Computed values

When Te at the As position (Te_As) (site 4 of 4) in BiAs2S4 (P1, No. 1) (site fraction 1/8) is calculated with DFT (PBEsol), the substitutional energy is 0.7 eV.

When Ni3Cu (Pmm2, No. 25) is calculated with DFT (PBEsol), the average DOS within approximately ±0.4 eV of the Fermi level is 1.458 states/eV per atom, the spin polarization ratio near the Fermi energy is -53.64 % and the largest on-site spin moment is 0.555 Bohr magnetons.

When Ag3Cu7(110) (Pmmm, No. 47) (6.1 Å thick) is calculated with DFT (r2SCAN), the average nearest-neighbour interatomic distance is 2.508 Å and the minimum atomic pair distance r_min is 2.375 Å.

When Cd substituting for Na (site 2 of 2) in alpha-NaVO3 (C2/c) (1 in 8) is calculated with mTASK, the total magnetic moment per cell is 1 Bohr magnetons and the largest on-site spin moment is 0.467 Bohr magnetons.

We ran HSE06+D3(BJ) on an isolated sheet of Bi2In2Sb2Te9 (C2/m, No. 12) (1L) (remark: doubtful: it includes the strain energy of another functional's geometry) and found that its formation energy per atom is -0.1 eV per atom.

We ran r2SCAN+rVV10 on the (110) surface of Li2ZnGeO4 (Pmn21) (8.2 Å film) and found that its E_vac − E_VBM is 6.3 eV.

We ran r2SCAN+D3(BJ) on a neutral Li antisite on the Zn site (Li_Zn) in LiZn2GaO4 (I-42m, No. 121) (relative to the pure elements, supercell of 32 atoms) and found that its formation energy E_f is 1.1 eV.

When a neutral C antisite on the Ge site (C_Ge) (1-fold site) in ordered Ge0.75Si0.25C (Pm, No. 6) (32-atom supercell) is calculated with DFT (PBEsol), the average DOS within approximately ±0.4 eV of the Fermi level is 0.233 states/eV per atom.

When a neutral vacancy on the Nb sublattice (v_Nb) (3-fold site) in Nb2VWC3 (R3m, No. 160) (relative to the pure elements, supercell of 28 atoms) is calculated with SevenNet-0 (machine-learned potential), the formation energy E_f is 3.0 eV.

When Au2Ag7PdSn2 (Cm, No. 8) is calculated with hybrid DFT (HSE06), the theoretical band gap is 0.0 eV.

We ran r2SCAN-L on YRu4P2(001) (P4_2/mnm, No. 136) (5.6 Å thick) (remark: doubtful: it includes the strain energy of another functional's geometry) and found that its surface formation energy is 2.1 J m⁻².

When Co3Ni5 (Cmmm, No. 65) is calculated with PET-OMat-S (machine-learned potential), the formation energy per atom is 0.0 eV per atom.

When ordered Sc0.75In0.25N(010) (Pmmn, No. 59) (11.3 Å thick) is calculated with r2SCAN+D3(BJ)-ATM+SOC, the theoretical direct band gap is 1.267 eV.

When YSc3Al4O12 (Pm) is calculated with r2SCAN+D3(BJ)-ATM, the formation energy per atom is -3.6 eV per atom.

We ran HSE12s on the (010) surface of In2Al2AsSb3 (P1) (4.4 Å film) and found that its theoretical direct band gap is 1.998 eV.

When NaFe2BiO6 (R3, No. 146) is calculated with DFT (LDA) (remark: doubtful: the moment doesn't fit the electron count, so bands are partly filled on this k-mesh), the largest on-site spin moment is 3.253 Bohr magnetons.

When a neutral vacancy on the Hg sublattice (V_Hg) in Cu2HgSnS2Te2 (C2, No. 5) (32-atom supercell) is calculated with DFT (PBEsol), the average DOS within approximately ±0.4 eV of the Fermi level is 0.381 states/eV per atom.

When Pt4Sn (C2/c, No. 15) is calculated with DFT (LDA), the average DOS within approximately ±0.4 eV of the Fermi level is 0.601 states/eV per atom.

When W6PtAl (Pm-3) is calculated with BEEF-vdW, the formation energy per atom is 0.0 eV per atom.

When an isolated sheet of HfSeH2 (R-3m, No. 166) (1L) is calculated with r2SCAN+rVV10, the E_vac − E_VBM is 5.8 eV.

We ran rev-vdW-DF2 on a neutral vacancy on the Sr sublattice (V_Sr) (next to 12 Al, 3 Ca and 1 Sr) in ordered Sr0.75Ca0.25Al2 (Cm, No. 8) (relative to the pure elements, supercell of 36 atoms) (remark: doubtful: it includes the strain energy of another functional's geometry) and found that its formation energy E_f is 1.9 eV.

When Ge substituting for Ga (12-fold site) in HfIrGa5 (P4/mmm) (20% Ge) is calculated with SCAN+rVV10, the average DOS within approximately ±0.4 eV of the Fermi level is 0.331 states/eV per atom.

When BaPdGe3(100) (I4mm, No. 107) (6.8 Å thick) is calculated with hybrid DFT (HSE06), the WF is 3.6 eV.

When Co2AgSb4 (C2/m, No. 12) is calculated with MACE-MPA-0 (machine-learned potential), the cell volume per atom is 21 Å³/atom.